Simulation summary

hexagonal La2O3 (P-3m1), pair made of a substitutional Si impurity at the La site and a vacant La site, in its lowest form at each charge by HSE06 hybrid DFT (remark: not checked against measurements) → dΔE_f/dε for (001) in-plane biaxial strain (positive in tension), q = -2, εF = 0 at the VBM 182 meV/%, strain derivative of the defect formation energy for uniaxial stress along [100] (tensile strain positive), charge state -2, EF at the VBM, minimum over defect orientations 9 meV/%, max. dE_f/dε over orientations (uniaxial stress ∥ [100], tensile ε > 0, q = -2, EF = E_VBM) 45 meV/%
gas-phase reaction AlMe2(NH2) → AlMe(NH2) + Me by PBE0-D3(BJ) → Al-C bond length to the leaving ligand in the reactant 1.953 angstrom, Σ(Wiberg-Mayer bond orders) to the leaving ligand 0.82, relaxed stretching force constant of the bond being broken 231 N/m, total Bader charge of the departing ligand in the reactant complex -0.76 e, electronic dissociation energy to unrelaxed fragments 389 kJ mol⁻¹
CdSe (F-43m), 1/2[1-10](110) slip by PBEsol on r2SCAN geometries (remark: not checked against measurements) → γus (normal relaxation only) 589 mJ/m²
amorphous InGaZnO4 (cooled at 3 K/ps), Ga atom (bonded to 4 O; 3.57 Å from the defect) at an O vacancy holding one H (charge -1; as H on metal; the missing O was bonded to 2 In and 1 Zn; nearest metals Zn at 1.4 Å, Ga at 1.5 Å, In at 2.4 Å, Zn at 2.9 Å and Zn at 3.5 Å) by r2SCAN meta-GGA (remark: not checked against measurements; a learned potential made the glass; metals trap two of the electrons, and in HSE06 such forms are almost never as stable as charge +1; without the cell's charged background, about 0.2 eV higher per unit of positive charge; with the core hole its sign may differ) → initial-state gallium 1s core-electron binding energy minus its mean value in the film without defects 0.38 eV, initial-state Ga 1s core-level binding energy shift relative to the same atom in the defect-free structure 0.15 eV
Be-substituted rocksalt MgO (1 Be_Mg per 16-f.u. cell), stress-free by HSE06 on r2SCAN+rVV10 geometries (remark: not checked against measurements) → energy with respect to 0.937 rock-salt MgO + 0.063 wurtzite BeO 106.4 meV per formula unit
alpha-Al2O3 (R-3c), substitutional Mn impurity at the Al site, charge -1, 5 unpaired electrons, no free-carrier scattering, 1e20 defects/cm³ by PBEsol (partly with r2SCAN force constants) + T-matrix and Boltzmann transport (remark: the same calculation in r2SCAN missed its lab check on dopants that give free carriers; the defect's scattering is probably a little low; leaves out scattering by the defect's spin or reorientation) → defect contribution to the mean phonon scattering rate at 2 THz 0.38 ns⁻¹, defect contribution to the mean phonon scattering rate at 3 THz 2.9 ns⁻¹, defect contribution to the mean phonon scattering rate at 4 THz 25 ns⁻¹, defect contribution to the mean phonon scattering rate at 6 THz 150 ns⁻¹, defect contribution to the mean phonon scattering rate at 8 THz 94 ns⁻¹, defect contribution to the mean phonon scattering rate at 12 THz 120 ns⁻¹
gas-phase ion-pair formation e⁻ + ZnEt(tBu) → ZnEt⁻ + tBu⁺ + e⁻ by PBE0-D3(BJ)//ωB97X-D3(BJ) (remark: not checked against measurements) → thermodynamic threshold energy at 0 K 8.34 eV
formation of the CuCl⁻ product ion from gas-phase CuCl(C2H4)⁻ by C2H4 loss by ωB97M-V//ωB97X-D3(BJ) (remark: not checked against measurements) → dissociation energy (T = 0 K) 0.78 eV
adsorbed CC(O)CHC(C)O on Rh(211) by optB88-vdW//rev-vdW-DF2 (remark: the same calculation in rev-vdW-DF2 missed its lab check) → ΔE_form with CH4, H2O and H2 gases as the energy reference 5.89 eV
gas-phase dissociation SiMeCl⁺ → SiMe + Cl⁺ by ωB97M-V//ωB97X-D3(BJ) (remark: not checked against measurements) → dissociation energy (T = 0 K) 9.06 eV
H2 adsorbed on Ru(0001) precovered with 1.3 dmpd per nm², 1.59 nm² cell, dmpd: 2,4-dimethylpentadienyl by optB88-vdW//rev-vdW-DF2 (remark: the same calculation in rev-vdW-DF2 missed its lab check on clean surfaces) → E_ads (negative if bound) -0.47 eV
gaseous WF5(NEt2), name: (diethylamido)pentafluorotungsten by PBE0-D3(BJ)//ωB97X-D3(BJ) (remark: not checked against measurements; the ion is at best metastable) → adiabatic ionisation energy 8.89 eV
Sr-doped polar orthorhombic HfO2 (Pca2₁) with Sr on 3.12% of cation sites and charge-compensating vacancies on 1.56% of O sites, (111) film at -3% biaxial strain, one quasi-random Hf31SrO63 cell by r2SCAN+rVV10 → V/N_cation 32.18 Å^3, d_polar, anion average, referenced to fluorite sites 0.302 angstrom, half the trace of the in-plane stress tensor (tensile positive) -13.4 GPa
amorphous In-Ga-Zn oxide (In:Ga:Zn = 2:1:3), O atom (bonded to 2 In and 2 Zn at 1.90 to 2.25 Å), defect-free, quenched sample 1 by HSE06 on r2SCAN geometries (remark: such values missed their lab check; a learned potential made the glass) → oxygen-17 quadrupolar coupling C_Q 1.40 MHz
the reaction BN* → B* + N* on Ni/Si-terminated NiSi(111) by optB88-vdW//rev-vdW-DF2 (remark: not checked against measurements) → ΔE of reaction with adsorbates at infinite separation 0.43 eV
N(CH3)3 transfer from adsorbed AlH3(N(CH3)3) to the W(110) surface (leaving adsorbed AlH3) by rev-vdW-DF2 (remark: this method puts whole depositions too far uphill) → ΔE of reaction with adsorbates at infinite separation 0.52 eV
180° DW on (010) in o-Hf0.5Zr0.5O2 (Pca21), with the tetragonal pattern reversed and the polar layers shifted by half a cell, cations ordered in planes that alternate along c, at -2% biaxial strain across the polar axis by r2SCAN+rVV10 (remark: not checked against measurements) → calculated VBM–CBM gap (of a single domain, on the supercell's k-mesh) 4.5 eV, calculated VBM–CBM gap (with the walls, on the supercell's k-mesh) 3.9 eV, VBM shift relative to a single domain 0.48 eV, change in conduction band minimum from the single-domain value -0.17 eV
HfO2 (Pca2₁) doped with Si at 6.25% of the cation sublattice, (001) film at +1% biaxial strain, one quasi-random Hf30Si2O64 cell, uniform polarization reversal through the tetragonal structure by r2SCAN+rVV10 (remark: not checked against measurements; the polar phase is strongly distorted; the tetragonal structure is distorted) → barrier height for polarization switching 26.4 meV per formula unit, total energy change on polarization reversal with the dopant configuration frozen 14.5 meV per formula unit, spontaneous polarization Ps (half the switched charge along c) 35.7 μC cm⁻²
Mo(110) surface with a 1/2 ML (2×1) oxygen overlayer in threefold sites, surface O atom (bonded to 3 Mo, and to Ti of the adsorbate; 0.1 Å above the adsorbate-free surface's top heavy atom; one of 2 alike) beside intact adsorbed TiCl4, coverage 0.89 per nm² by RPBE ΔSCF on r2SCAN+rVV10 geometries (remark: its lab check passed, but had no case like this; partly dissociated, with a bond stretched by over 18%; at best metastable, as a reacted form is lower) → O 1s XPS peak position on a Fermi-referenced binding-energy scale calibrated with one measured line 530.65 eV
amorphous In-Ga-Zn oxide (In:Ga:Zn = 1:3:6), O atom (bonded to 2 Ga and 1 Zn; to 2 Ga and 2 Zn without the defect; 2.80 Å from the defect) at an O vacancy (charge 0; the missing O was bonded to 1 Ga and 2 Zn; nearest metals Ga at 1.5 Å, Zn at 1.6 Å, Zn at 2.6 Å, Ga at 2.9 Å and Zn at 3.7 Å) by r2SCAN meta-GGA (remark: such values missed their lab check; a learned potential made the glass; includes a lasting rearrangement of the glass) → oxygen-17 quadrupolar coupling C_Q 4.20 MHz, quadrupolar asymmetry parameter ηQ 0.55
Ru in place of one Si atom 2.1 Å below the Ru/Si-terminated CsCl-type RuSi(110) surface by rev-vdW-DF2 → vertical position of Ru above the clean surface's outermost atoms -2.04 angstrom, distance of Ru from the ideal lattice position 0.06 angstrom, r(Ru–Ru) to the nearest neighbouring Ru atom 2.51 angstrom, Ru–Si NN distance 2.80 angstrom, QTAIM charge of Ru 0.04 e, max. host atom displacement 0.14 angstrom
H3PO4 attack on a Si(OH)F2-OSiH3 cluster representing SiO2 with Si–O bond rupture in aqueous medium, 3 further explicit waters, etchant at 1 mol/L, associative path by ωB97M-V/SMD//B3LYP-D4 (remark: this method missed its lab check) → activation free energy at 25 °C (largest rise from the reactants or any earlier minimum) 48.3 kJ mol⁻¹, log10 of the Eyring rate constant per bond (s⁻¹) at 25 °C and 1 M etchant 4.3, base-10 logarithm of the second-order rate constant per bond in L/(mol·s) from the Eyring equation at 25 °C and infinite dilution 4.3
Ir7La2 (R-3m), r2SCAN structure by LAK + Boltzmann transport with a constant mean free path (remark: not checked against measurements) → orbital MR (B ⊥ I, Bλ = 100 T nm, three-axis average) 5.2 %, orbital MR (B ⊥ I, Bλ = 1000 T nm, three-axis average) 97 %, relative resistivity change from orbital motion in a longitudinal magnetic field, averaged over three axes at Bℓ = 100 T nm 2.5 %, relative resistivity change from orbital motion in a longitudinal magnetic field, averaged over three axes at Bℓ = 1000 T nm 31 %
In-Ga-Zn oxide (amorphous, 1:3:2 metal atomic ratio), O atom (bonded to 1 In and 2 Ga; 2.18 Å from the defect) at interstitial H (charge +1; as a hydroxyl; nearest metals Ga at 2.4 Å, Zn at 2.5 Å, Ga at 2.9 Å, In at 3.0 Å and In at 3.0 Å) by r2SCAN meta-GGA (remark: such values missed their lab check; a learned potential made the glass) → oxygen-17 quadrupolar coupling C_Q 4.80 MHz, quadrupolar asymmetry parameter ηQ 0.16
Si, pair made of Bi at a substitutional site and the C interstitial, charge +1, atom: Bi with 4 Si at 2.64 to 2.76 Å, part of the defect by PBEsol ΔSCF on r2SCAN geometries (remark: such values missed their lab check, which had only other elements; one k-point can split like atoms by about 0.3 eV; the frozen core may make Bi's shifts too large) → Bi 4f BE shift referenced to the bismuth-on-silicon defect with charge +1 -0.08 eV
gaseous CFI2, name: fluorodiiodomethyl radical by r2SCAN-D4//ωB97X-D3(BJ) (remark: not checked against measurements) → VIE 8.16 eV, vertical electron affinity (VEA) 0.98 eV, EA_ad 2.47 eV, first VDE of the corresponding monoanion 3.18 eV
GaN(0001) with an overlayer of Al2O3, N atom (bonded to 1 H at 1.01 Å and 3 Ga at 1.96 to 1.97 Å; bonded to the added H; 1.3 Å into the GaN from the interface at the N face (000-1) of GaN) at interstitial H (charge +1; 2.3 Å into the GaN from the interface at the N face (000-1) of GaN) in a stack by PBEsol ΔSCF on HSE06 geometries (remark: atoms' shifts narrowly missed their lab check; one small model of the interface; the glass has partly ordered) → N 1s binding energy minus its average over interior sites of the GaN without the defect 0.77 eV, initial-state N 1s CLS vs. the mean line of the defect-free GaN interior 0.35 eV, core-hole relaxation part of the N 1s chemical shift with respect to the mean line inside the defect-free GaN 0.42 eV
gas-phase reaction YCl2(NEt2) → YCl2 + NEt2 by ωB97M-V//PBE0-D3(BJ) (remark: not checked against measurements) → bond dissociation enthalpy at 298 K 372.5 kJ mol⁻¹, ΔG (298 K, 1 bar) 320 kJ mol⁻¹, ΔG (500 K, 1 bar) 282 kJ mol⁻¹, ΔG (700 K, 1 bar) 244 kJ mol⁻¹
low quartz (SiO2), substitutional Pd impurity at the Si site, in its lowest form at each charge by HSEsol (remark: the spin is unsure; not checked against measurements) → ε(0/−) − Ev 2.78 eV, rate of change with pressure of ET − EV for the (0/-1) level 114 meV/GPa, pressure coefficient of EC − ε(0/-1) -10 meV/GPa
O interstitial near the amorphous Al2O3/amorphous InGa3Zn2O8 interface, 0.9 Å into the amorphous InGa3Zn2O8 from interface 2, bonded to 1 Al + 1 Ga + 1 O at charge +2, bonded to 1 Ga + 1 In + 1 Zn at charge -2 by HISS (remark: one site in one model; includes a wider rearrangement of the stack; the defect moves or rebonds away from this site; not converged with the cell's size; its depth differs with its charge; the same calculation in HSE06 missed its lab check) → U_eff = E(q+1) + E(q−1) − 2E(q) at q = 0 1.87 eV, U_eff = E(q+1) + E(q−1) − 2E(q) at q = -1 -1.54 eV
amorphous SiOₓ with x = 1.75 (modelled as Si40O70), reaction Si-O + HF → Si-F + H-O of one molecule with one Si-O bond, at one 1.62 Å bond picked as typical, with the attacked Si bonded to 4 O, and the leaving O to 2 Si at an angle of 125° to the bond by rev-vdW-DF2 on r2SCAN+rVV10 geometries (remark: barely checked against measurements; the glass is a bond-switching model; probably about 0.2 eV too low, to judge by coupled cluster on molecules; the attacked bond doesn't fully break) → energy of the transition state with respect to the separated reactants (free molecule and glass) 0.92 eV, Ea (from the molecule's lowest state next to the bond) 1.31 eV
substitutional P at the Ti site 3.8 Å below the Si/Ti-terminated Ti5Si3(0001) surface by r2SCAN+rVV10 on rescaled rev-vdW-DF2 geometries (remark: the same calculation in rev-vdW-DF2 missed its lab check on pure metals; the slab may have a lower magnetic state) → E_form(P_Ti) with respect to PH3(g) − 3/2 H2(g) and solid Ti 2.07 eV